Calculated properties

PBE0-D3(BJ)//ωB97X-D3(BJ) predicts that the gas-phase dissociative electron attachment e⁻ + ReO2Me → ReO2 + CH3⁻ (remark: not checked against measurements) has a thermochemical onset at 0 K of 3.40 eV.
DD-r2SCAN predicts that Mn_La in hexagonal lanthanum(III) oxide (total spin moment of 2 μB in the +2 charge state and 3 μB in the +1 charge state) (remark: one charge is never the lowest (negative U); such values missed their lab check) has a vertical optical emission energy, conduction band to defect, charge +2 before capture of 2.70 eV and a vertical optical ionization energy, electron to the conduction band, initial charge state +1 of 5.73 eV.
r2SCAN meta-GGA gives tetragonal P42/nmc HfO2 co-doped with La on 12.5% of cation sites and F on 6.25% of anion sites (cell and ions relaxed to zero stress, single Hf28La4O60F4 SQS cell) (remark: not checked against measurements; the tetragonal cell is distorted, and is tetragonal only on average) a shortest cell edge in the pseudocubic setting of 5.182 Å, an intermediate-length cell edge in the pseudocubic setting of 5.190 Å and a longest pseudocubic lattice parameter of 5.208 Å.
ωB97M-V/C-PCM//B3LYP-D4 with no outer waters predicts that the formation of dissolved [Co(HPO4)(H2O)5] from [Co(H2O)6]²⁺ and HPO4²⁻ in water with release of H2O (ligand, in any protonation state: phosphate) (remark: the same calculation in ωB97M-V/SMD missed its lab check; a structure keeps a stray imaginary mode) has a log stability constant (log₁₀ K) at 25 °C of 21.2.
ωB97M-V//r2SCAN+rVV10 predicts that the reaction CH3* + H* → CH4(g) (recombinative desorption) at two bonded surface atoms (Ga-CH3 and P-H) on otherwise uncovered (110) surface of In0.5Ga0.5P (cell cross-section 1.36 nm² parallel to the surface) (remark: not checked against measurements; one random arrangement of the alloy) has a ΔE_rxn (separated products) of 0.12 eV, a ΔE_rxn (adsorbed products, before desorption) of -0.09 eV and a ΔE_des of the gaseous product of 0.21 eV.
transition-state theory on optB88-vdW//r2SCAN+rVV10 predicts that butanoic acid adsorbed on bare Ru(0001) surface (lateral cell area 1.01 nm², under 10 Pa of gas) (remark: not checked against measurements) has a log10 θeq of the intact molecule at 250 °C, neglecting reactions of -2.8.
r2SCAN meta-GGA gives Fe migration by the vacancy mechanism in TiN in Fm-3m (on Ti's site, paired with a vacancy of Ti) (remark: this method missed its lab check) a Q at fixed vacancy concentration of 3.18 eV.
optB88-vdW//rev-vdW-DF2 predicts that BCl* + * → B* + Cl* on Co(0001), with * a surface site (remark: not checked against measurements) has a ΔE_rxn (species adsorbed separately) of 0.25 eV.
r2SCAN+rVV10 gives the reaction Al* + 3 F* + 2 HI(g) → Al vacancy + AlFI2(g) + 2 HF(g) at a top Al atom (originally bonded to 5 F) on α-AlF3(01-12) at its fivefold site (1.92 nm² cell) (remark: this method missed its lab check on which materials etch) a total reaction energy per atom removed of 6.34 eV.
r2SCAN meta-GGA predicts that HfO2 in the polar orthorhombic phase (space group Pca2_1, No. 29) with uncompensated V_O on 1.56% of O sites ((001) film at -2% biaxial strain, Hf32O63 cell, uniform polarization reversal through the tetragonal structure) (remark: the same calculation in r2SCAN+rVV10 missed its lab check; real films switch at far lower fields) has a forward intrinsic coercive field (maximum-slope estimate from the switching path) of 19.8 MV/cm and an intrinsic Ec from the steepest slope of the path (backward) of 19.9 MV/cm.
PBEsol on r2SCAN+rVV10 geometries gives the perovskite phase of BaTiO3 (orthorhombic Amm2 film, (110) epitaxy, isotropic in-plane strain -2%, pseudocubic b ≥ a) (remark: not checked against measurements) a mean Born dynamical charge of oxygen in the a direction of -3.01 e, an avg. O Born effective charge (BEC, bb component) of -3.01 e and a ⟨Z*cc⟩ of O of -3.26 e.
LAK on r2SCAN geometries gives an O atom (bonded to 2 In and 1 Zn; 2.98 Å from the defect) at an O vacancy (charge +2; the missing O was bonded to 2 Ga and 1 Zn; nearest metals Ga at 2.3 Å, Zn at 2.7 Å, Ga at 3.2 Å, Ga at 3.4 Å and Zn at 3.5 Å) in amorphous oxide with a metal composition of In:Ga:Zn = 1:3:2 (remark: such values missed their lab check; a learned potential made the glass) an oxygen-17 quadrupolar coupling C_Q of 4.12 MHz.
a collision-limit estimate on r2SCAN-D4//PBE0-D3(BJ) gives the gas-phase reaction BF3(NMe3) → BF3 + NMe3 (remark: not checked against measurements) a log10 of an upper bound on the high-pressure rate constant in s⁻¹ at 200 °C of 5.6, a log10 of an upper bound on the high-pressure rate constant in s⁻¹ at 300 °C of 7.9 and a log10 of an upper bound on the high-pressure rate constant in s⁻¹ at 400 °C of 9.5.
scalar-relativistic r2SCAN predicts that an isolated pair of neutral Sb and Ir atoms (lowest electronic state found, spin-unrestricted) has a S² expectation value at an internuclear distance of 0.9 Å of 2.01, a S² expectation value at an internuclear distance of 1 Å of 2.01, a S² expectation value at an internuclear distance of 1.1 Å of 2.01, a S² expectation value at an internuclear distance of 1.2 Å of 2.02, a S² expectation value at an internuclear distance of 1.3 Å of 2.01 and a S² expectation value at an internuclear distance of 1.4 Å of 0.00.
rev-vdW-DF2 predicts that I/Rh(111) adlayer system with atomic I (1.01 nm² of surface per periodic cell) has a work function of the adsorbate-covered surface at 1.0 per nm² of 5.07 eV, an adsorbate Bader charge, averaged over the adlayer, at 1.0 adsorbates/nm² of -0.01 e, a work function of the adsorbate-covered surface at 2.0 per nm² of 4.80 eV, an adsorbate Bader charge, averaged over the adlayer, at 2.0 adsorbates/nm² of -0.03 e, a work function of the adsorbate-covered surface at 3.0 per nm² of 4.59 eV and an adsorbate Bader charge, averaged over the adlayer, at 3.0 adsorbates/nm² of -0.04 e.
r2SCAN meta-GGA gives Cu_Ga in gallium(III) nitride (global-minimum configuration found for each charge state) (remark: not checked against measurements) a relaxation volume of the defect with charge 0 of 0.2 Å3, a biaxial strain coefficient of the formation energy, (001) plane, tensile strain positive, charge state q = 0 of -30 meV/%, a rate of change of the formation energy with uniaxial-stress tensile strain along [100], q = 0, lowest value over orientations of -47 meV/% and a highest slope of formation energy vs. tensile strain among defect orientations, uniaxial stress along [100], charge 0 of 8 meV/%.